Computed values

r²SCAN predicts that rhombohedral Ca-Ni-Au compound Ca3Ni8Au (R3m, #160) has a Ni 3d electron count per atom (filled states) of 9.0, a barycentre of the filled part of the Ni 3d band referenced to the Fermi energy of -1.64 eV, an Au 5d electron count per atom (filled states) of 9.8 and a barycentre of the filled part of the Au 5d band referenced to the Fermi energy of -4.56 eV. r2SCAN+rVV10 gives VTeSe4 (P-1) a V 3d electron count per atom (filled states) of 3.8, a barycentre of the filled part of the V 3d band referenced to the Fermi energy of -2.36 eV, a Te 5s electron count per atom (filled states) of 1.9, a barycentre of the filled part of the Te 5s band referenced to the Fermi energy of -10.93 eV, a Te 5p electron count per atom (filled states) of 4.1 and a barycentre of the filled part of the Te 5p band referenced to the Fermi energy of -2.43 eV. r²SCAN gives CeRh2Sn2 (P4/nmm) a Sn 5s electron count per atom (filled states) of 1.3, a barycentre of the filled part of the Sn 5s band referenced to the Fermi energy of -7.92 eV, a Sn 5p electron count per atom (filled states) of 2.6 and a barycentre of the filled part of the Sn 5p band referenced to the Fermi energy of -3.09 eV. r²SCAN gives InGa3O6 (P-1) a Ga 4p electron count per atom (filled states) of 0.8, a mean energy of the filled gallium 4p states measured from the valence band edge of -3.29 eV, an O 2p electron count per atom (filled states) of 4.9 and a mean energy of the filled oxygen 2p states measured from the valence band edge of -2.21 eV. r2SCAN+U gives RaMn(CO3)F2 (P63/m) a Mn 3d electron count per atom (filled states) of 5.2, a mean energy of the filled manganese 3d states measured from the valence band edge of -2.22 eV, a C 2p electron count per atom (filled states) of 1.4, a mean energy of the filled carbon 2p states measured from the valence band edge of -7.03 eV, an O 2p electron count per atom (filled states) of 4.9 and a mean energy of the filled oxygen 2p states measured from the valence band edge of -4.39 eV. r²SCAN gives monoclinic lanthanum chromium tantalum nitride (La2CrTaN5) (P2_1, #4) a La 5d electron count per atom (filled states) of 1.3, a mean energy of the filled lanthanum 5d states measured from the valence band edge of -3.34 eV, a La 4f electron count per atom (filled states) of 0.2, a mean energy of the filled lanthanum 4f states measured from the valence band edge of -2.45 eV, a Cr 3d electron count per atom (filled states) of 4.3 and a mean energy of the filled chromium 3d states measured from the valence band edge of -3.07 eV. r²SCAN gives BaSrMnCu2As2O2 (I4mm) a Ba 5p electron count per atom (filled states) of 5.9, a barycentre of the filled part of the Ba 5p band referenced to the Fermi energy of -12.99 eV, a Mn 3d electron count per atom (filled states) of 5.2, a barycentre of the filled part of the Mn 3d band referenced to the Fermi energy of -3.57 eV, a Cu 3d electron count per atom (filled states) of 9.7 and a barycentre of the filled part of the Cu 3d band referenced to the Fermi energy of -3.00 eV. r²SCAN predicts that hexagonal Ca-Hg compound CaHg3 (P6_3/mmc, #194) has a Hg 5d electron count per atom (filled states) of 10 and a barycentre of the filled part of the Hg 5d band referenced to the Fermi energy of -7.65 eV. r²SCAN gives monoclinic nickel germanide (Ni7Ge3) (C2/m, #12) a Ni 3d electron count per atom (filled states) of 8.9, a barycentre of the filled part of the Ni 3d band referenced to the Fermi energy of -2.16 eV, a Ge 4s electron count per atom (filled states) of 1.5, a barycentre of the filled part of the Ge 4s band referenced to the Fermi energy of -10.06 eV, a Ge 4p electron count per atom (filled states) of 3.1 and a barycentre of the filled part of the Ge 4p band referenced to the Fermi energy of -4.99 eV. r²SCAN gives tetragonal Sr-Mg-Au-Sn compound SrMgAu2Sn (I-4m2, #119) an Au 5d electron count per atom (filled states) of 9.8, a barycentre of the filled part of the Au 5d band referenced to the Fermi energy of -4.91 eV, a Sn 5s electron count per atom (filled states) of 1.7, a barycentre of the filled part of the Sn 5s band referenced to the Fermi energy of -7.45 eV, a Sn 5p electron count per atom (filled states) of 3.6 and a barycentre of the filled part of the Sn 5p band referenced to the Fermi energy of -2.91 eV. r2SCAN+U+rVV10 predicts that monoclinic iron tin bromide (Fe2SnBr8) (C2/m, #12) has a Fe 3d electron count per atom (filled states) of 6.0, a mean energy of the filled iron 3d states measured from the valence band edge of -5.99 eV, a Sn 5s electron count per atom (filled states) of 1.9, a mean energy of the filled tin 5s states measured from the valence band edge of -4.99 eV, a Sn 5p electron count per atom (filled states) of 1.5 and a Br 4p electron count per atom (filled states) of 5.4. r²SCAN gives tetragonal scandium nickel phosphide (ScNi4P3) (P4/mmm, #123) a Sc 3d electron count per atom (filled states) of 2.0, a barycentre of the filled part of the Sc 3d band referenced to the Fermi energy of -2.89 eV, a Ni 3d electron count per atom (filled states) of 8.9, a barycentre of the filled part of the Ni 3d band referenced to the Fermi energy of -2.56 eV, a P 3p electron count per atom (filled states) of 3.8 and a barycentre of the filled part of the P 3p band referenced to the Fermi energy of -5.64 eV. r²SCAN gives rhombohedral Sc-Hf-Co compound Sc2HfCo9 (R-3m, #166) a Sc 3d electron count per atom (filled states) of 2.0, a barycentre of the filled part of the Sc 3d band referenced to the Fermi energy of -2.31 eV, a Hf 5d electron count per atom (filled states) of 3.1, a barycentre of the filled part of the Hf 5d band referenced to the Fermi energy of -2.80 eV, a Co 3d electron count per atom (filled states) of 7.8 and a barycentre of the filled part of the Co 3d band referenced to the Fermi energy of -2.72 eV. r²SCAN gives rhombohedral calcium hafnium nitride (CaHf4N5) (R-3m, #166) a Hf 5d electron count per atom (filled states) of 2.3, a barycentre of the filled part of the Hf 5d band referenced to the Fermi energy of -4.76 eV, a N 2p electron count per atom (filled states) of 4.2 and a barycentre of the filled part of the N 2p band referenced to the Fermi energy of -5.15 eV. r²SCAN predicts that tetragonal scandium zirconium nitride (ScZrN2) (P4/mmm, #123) has a Sc 3d electron count per atom (filled states) of 1.5, a barycentre of the filled part of the Sc 3d band referenced to the Fermi energy of -4.12 eV, a Zr 4d electron count per atom (filled states) of 2.3, a barycentre of the filled part of the Zr 4d band referenced to the Fermi energy of -4.40 eV, a N 2p electron count per atom (filled states) of 4.2 and a barycentre of the filled part of the N 2p band referenced to the Fermi energy of -4.74 eV. r²SCAN predicts that hexagonal Sr-Al compound Sr5Al6 (P-6m2, #187) has an Al 3p electron count per atom (filled states) of 2.7 and a barycentre of the filled part of the Al 3p band referenced to the Fermi energy of -1.90 eV. r²SCAN gives trigonal Ni-Rh-Bi compound NiRhBi2 (P-3m1, #164) a Ni 3d electron count per atom (filled states) of 8.9, a barycentre of the filled part of the Ni 3d band referenced to the Fermi energy of -1.81 eV, a Rh 4d electron count per atom (filled states) of 8.5, a barycentre of the filled part of the Rh 4d band referenced to the Fermi energy of -2.47 eV, a Bi 6s electron count per atom (filled states) of 1.8 and a barycentre of the filled part of the Bi 6s band referenced to the Fermi energy of -11.41 eV. r2SCAN+rVV10 gives elpasolite CLYB a Cs 5p electron count per atom (filled states) of 6.0, a mean energy of the filled cesium 5p states measured from the valence band edge of -6.51 eV, an Y 4d electron count per atom (filled states) of 1.7, a Br 4p electron count per atom (filled states) of 5.6 and a mean energy of the filled bromine 4p states measured from the valence band edge of -1.22 eV. r²SCAN gives cubic protactinium ruthenium phosphide (Pa2Ru6P) (Fm-3m, #225) a Pa 6d electron count per atom (filled states) of 3.1, a barycentre of the filled part of the Pa 6d band referenced to the Fermi energy of -2.93 eV, a Pa 5f electron count per atom (filled states) of 1.6, a barycentre of the filled part of the Pa 5f band referenced to the Fermi energy of -1.77 eV, a Ru 4d electron count per atom (filled states) of 7.2 and a barycentre of the filled part of the Ru 4d band referenced to the Fermi energy of -2.55 eV. r²SCAN gives Ca2PdZn3Ga4 (P-4m2) a Ga 4p electron count per atom (filled states) of 2.9 and a barycentre of the filled part of the Ga 4p band referenced to the Fermi energy of -2.74 eV. r²SCAN gives hexagonal Ba-Ca-In-Al compound Ba4CaInAl5 (P-6m2, #187) an Al 3p electron count per atom (filled states) of 2.6 and a barycentre of the filled part of the Al 3p band referenced to the Fermi energy of -2.25 eV. r²SCAN predicts that tetragonal strontium platinum germanide (SrPt4Ge2) (P4_2/mnm, #136) has a Pt 5d electron count per atom (filled states) of 9.1, a barycentre of the filled part of the Pt 5d band referenced to the Fermi energy of -3.62 eV, a Ge 4s electron count per atom (filled states) of 1.5, a barycentre of the filled part of the Ge 4s band referenced to the Fermi energy of -9.63 eV, a Ge 4p electron count per atom (filled states) of 2.9 and a barycentre of the filled part of the Ge 4p band referenced to the Fermi energy of -4.44 eV. r2SCAN+rVV10 gives triclinic C10H16Br2N2O2S (P-1, #2) a N 2p electron count per atom (filled states) of 3.4, a mean energy of the filled nitrogen 2p states measured from the valence band edge of -5.05 eV, a S 3p electron count per atom (filled states) of 3.3, a mean energy of the filled sulfur 3p states measured from the valence band edge of -4.48 eV, a Br 4p electron count per atom (filled states) of 5.4 and a mean energy of the filled bromine 4p states measured from the valence band edge of -0.85 eV. r2SCAN+rVV10 gives triclinic C11H15N3O4S (P-1, #2) a C 2p electron count per atom (filled states) of 2.9, a mean energy of the filled carbon 2p states measured from the valence band edge of -4.62 eV, a H 1s electron count per atom (filled states) of 0.7, a mean energy of the filled hydrogen 1s states measured from the valence band edge of -5.07 eV, an O 2p electron count per atom (filled states) of 4.6 and a mean energy of the filled oxygen 2p states measured from the valence band edge of -3.14 eV.